Within r2SCAN on r2SCAN+rVV10 geometries, the reaction Si-H + H2S → Si-SH + H2 of one molecule with one Si-H bond in hydrogenated a-Si containing 10 atomic percent hydrogen (represented by H$_{12}$Si$_{108}$) (lowest value found among bonds of this type) (remark: the same calculation in r2SCAN+rVV10 missed its lab check on reaction energies; a learned potential made the glass; some cells of the glass have a lower form) is found to have a net reaction energy (zero at infinitely separated molecule and glass, byproduct evolved as free gas, exothermic negative) of -0.43 eV.

The ligand transfer Cl* + HCOOH → HCOO* + HCl, which hands HCOO to a top Hf atom (originally bonded to 4 O and 3 Cl) on Cl-covered monoclinic HfO$_{2}$($\bar{1}$11), 9.2 Cl atoms/nm² (cell area 1.31 nm²) was studied in r2SCAN+rVV10 (remark: not checked against measurements; includes the strain of a crowded layer), where its reaction energy with the surface in its lowest-energy configuration found, separated reactants to separated products equals -0.47 eV.

Within RPBE//rev-vdW-DF2, hydrogen loss from adsorbed N$_{2}$H$_{4}$ (N$_{2}$H$_{4}$* → NH$_{2}$NH* + H*) on the Ir(211) slab carrying 1.6 preadsorbed C5H4Me groups per nm² (A = 1.82 nm²) (remark: not checked against measurements) is found to have a surface reaction energy ΔE, each adsorbate in its own cell of -0.65 eV.

the elementary step Rh(PF$_{3}$)* → PF$_{3}$* + Rh* on an Al/Rh-terminated RhAl(110) slab carrying 4.0 preadsorbed Al(CH$_{3}$) per nm² (A = 1.01 nm²) was studied in RPBE//rev-vdW-DF2 (remark: this method puts whole depositions too far uphill), where its surface reaction energy ΔE, each adsorbate in its own cell equals -0.17 eV.

the reaction Al(N(CH3)2)2(acac)* → Al(N(CH3)2)2* + acac* on Al-terminated Ni2Al3(10-11) (acac: acetylacetonate) was studied in RPBE//rev-vdW-DF2 (remark: this method puts whole depositions too far uphill), where its surface reaction energy ΔE, each adsorbate in its own cell equals 0.09 eV.

Within RPBE//r2SCAN+rVV10, the reaction TiCl2* → TiCl* + Cl* (further dissociation; following TiCl4 → TiCl3* + Cl* and then TiCl3* → TiCl2* + Cl*; the grafted Ti is bonded to four W of the surface) on clean (110) surface of W (surface supercell of 1.13 nm²) (remark: not checked against measurements) is found to have an energy change of the reaction of 0.78 eV and a best-site reaction energy to the product, among the sites sampled of 0.59 eV.

The etch step (*As)2(*AsH)GaCl → the surface without it + GaCl(g) (GaCl leaving; once the site has reacted with 1 HCl) on bare GaAs(110) (1.35 nm² cell) was studied in r2SCAN+rVV10 (remark: not checked against measurements; it's only for a move to another site), where its ΔE (adsorbed products, before desorption) equals 1.72 eV.

scission of chemisorbed Ni(NO) into adsorbed Ni and adsorbed NO on Al-terminated NiAl(100) was studied in rev-vdW-DF2 (remark: this method puts whole depositions too far uphill), where its surface reaction energy ΔE, each adsorbate in its own cell equals -1.28 eV.

CH$_{3}$NCH* → CH$_{3}$NC* + H* on the Si-terminated Mo$_{5}$Si$_{3}$(110) surface was studied in r2SCAN+rVV10//rev-vdW-DF2 (remark: not checked against measurements), where its surface reaction energy ΔE, each adsorbate in its own cell equals 0.39 eV.

the surface reaction H$_{2}$(ad) → 2 H(ad) on Ru(0001) with coadsorbed PF$_{3}$ (2.9 nm⁻²) (A = 1.02 nm²) was studied in optB88-vdW//rev-vdW-DF2 (remark: not checked against measurements), where its surface reaction energy ΔE, each adsorbate in its own cell equals -0.59 eV.

Within rev-vdW-DF2//r2SCAN+rVV10, the etch step (*Ge)2(*GeF)GeF + Cl(g) → (*Ge)2GeClF + *GeF• (Cl• breaking the Ge-Ge dimer bond) on dimer-reconstructed Ge(100)-(2×1) surface with each dimer atom capped by one F (cell area 1.28 nm²) (remark: not checked against measurements; without the halogen atom's spin-orbit coupling) is found to have a ΔE$_{rxn}$ (separated reactants → product) of -2.53 eV.

Within rev-vdW-DF2 on r2SCAN+rVV10 geometries, the reaction Al-N + HCl → Al-Cl + H-N of one molecule with one Al-N bond in a-Al$_{3}$O$_{3}$N (for a single site chosen for its low-energy transition state, bond length 1.87 Å, the Al under attack bound to 2 O and 2 N and the departing N to 4 Al, Al–N–Al angles to the bond 82°, 110° and 156°) (remark: the same calculation in r2SCAN+rVV10 missed its lab check on reaction energies; a learned potential made the glass; other bonds change too; the search is unsure in glasses with a metal; the molecule falls apart with no barrier) is found to have a net reaction energy E$_{rxn}$ (reference: molecule in vacuum and empty glass matrix, negative values favorable) of 0.40 eV.

AlHCl2(ads) → AlCl2(ads) + H(ads) on Al-terminated D023-ZrAl3(110) was studied in optB88-vdW//rev-vdW-DF2 (remark: this method puts whole depositions too far uphill), where its surface reaction energy ΔE, each adsorbate in its own cell equals 0.17 eV.

Br transfer from adsorbed SiBr$_{3}$N(CH$_{3}$)$_{2}$ to the Si/Ti-terminated C54-TiSi$_{2}$(131) surface (unit cell with a < b < c) to give SiBr$_{2}$N(CH$_{3}$)$_{2}$* and Br* was studied in rev-vdW-DF2 (remark: not checked against measurements; a bond is so stretched that an adsorbate may be little more than its pieces), where its surface reaction energy ΔE, each adsorbate in its own cell equals -2.41 eV.

Within optB88-vdW//rev-vdW-DF2, the reaction Co(Me-amd)* + H* → Co* + HMe-amd* on Co/Si-terminated CoSi2(110) (HMe-amd: N,N'-dimethylacetamidine, Me-amd: N,N'-dimethylacetamidinate) (remark: this method puts whole depositions too far uphill) is found to have a surface reaction energy ΔE, each adsorbate in its own cell of -0.31 eV.

Within r2SCAN+rVV10, the reaction Si-O + H2S → Si-SH + H-O of one molecule with one Si-O bond in fluorosilicate glass (SiOF) with 7% F (modelled as Si36F8O68) (lowest found in a search over such bonds) (remark: this method missed its lab check on reaction energies; the glass is a bond-switching model) is found to have a net reaction energy E$_{rxn}$ (reference: molecule in vacuum and empty glass matrix, negative values favorable) of 0.10 eV.

*Si$_{2}$H$_{6}$ + *I → *SiH$_{3}$SiH$_{2}$ + *HI over Si-terminated HfSi(210) (cell axes b < c < a) was studied in r2SCAN+rVV10//rev-vdW-DF2 (remark: not checked against measurements; an adsorbate has partly split), where its surface reaction energy ΔE, each adsorbate in its own cell equals 1.11 eV.

The ligand transfer O* + SiF4 → O-SiF3* + F*, which hands F to a top Mg atom (originally bonded to 5 O) on clean (100) surface of MgO (cell area 1.41 nm²) was studied in RPBE//r2SCAN+rVV10 (remark: not checked against measurements; a halogen has also taken the site of a surface O), where its best-site reaction energy, ΔE$_{r}$, with the separated reactants as the zero of energy equals -0.72 eV.

Within optB88-vdW//rev-vdW-DF2, Ta(CH$_{3}$)$_{2}$(NH)Cl$_{2}$* + H* → Ta(CH$_{3}$)(NH)Cl$_{2}$* + CH$_{4}$* on the N-terminated ε-TaN(10$\bar{1}$1) surface (remark: this method puts whole depositions too far uphill) is found to have a surface reaction energy ΔE, each adsorbate in its own cell of -0.39 eV.

Within r2SCAN+rVV10//rev-vdW-DF2, the reaction SiHN(CH3)2* → N(CH3)2* + SiH* on Ni/Si-terminated NiSi(010) (axes b < a < c) (remark: not checked against measurements) is found to have a surface reaction energy ΔE, each adsorbate in its own cell of 0.18 eV.

The etch step OH(g) → OH (on the site's own Si and its neighbour Si), with the surface's Si-Si parted (the first reaction of OH• near the Si-Si back bond of (*Si)(*SiH)2Si(OH)) on Si(110):H with one H per top Si (cell area 1.25 nm²) was studied in RPBE//r2SCAN+rVV10 (remark: not checked against measurements), where its ΔE$_{rxn}$ (separated reactants → product) equals -1.55 eV.

Within optB88-vdW//rev-vdW-DF2, acac dissociation from adsorbed Al(acac)(CH$_{3}$) to Al(CH$_{3}$)* + acac* on Mo(111) (acac: acetylacetonate) (remark: this method puts whole depositions too far uphill) is found to have a surface reaction energy ΔE, each adsorbate in its own cell of 0.28 eV.

Within r2SCAN+rVV10, the etch step (*N)3Si(NH2) + HCl(g) → (*N)3SiCl + NH3(g) (HCl replacing NH2) on β-Si$_{3}$N$_{4}$(10$\bar{1}$0) with NH$_{2}$ and NH coverages of 4.5 and 4.5 nm⁻² (in-plane cell area of 1.32 nm²) (remark: not checked against measurements) is found to have a reaction energy ΔE$_{r}$ (free reactants → free products) of -0.29 eV, an energy of reaction from infinitely separated reactants to surface-bound products prior to desorption of -0.70 eV and a desorption energy E$_{des}$ of the volatile product of 0.41 eV.

Within RPBE//rev-vdW-DF2, the reaction SiH$_{2}$Cl$_{2}$* → SiH$_{2}$Cl* + Cl* on Si-terminated Mo$_{3}$Si(110) precovered with 3.7 PF$_{3}$ per nm² (A = 1.35 nm²) (remark: not checked against measurements; the layer rearranges into a higher form than its reference, and a lower one may exist; an adsorbed state may be short-lived) is found to have a surface reaction energy ΔE, each adsorbate in its own cell of -0.17 eV.